Computed values

Hg2Zn4S3Se3 (No. 156), +1% uniaxial deformation along [0001]; Stillinger-Weber (force field); lowest zone-center optical phonon frequency (negative if imaginary): 32.11 cm⁻¹
K2Na2TiTe4 (No. 21), +2% biaxial strain parallel to (100); HSE; longest Na bond length in the first coordination shell: 3.082 Å; (100) out-of-plane strain: -0.824 %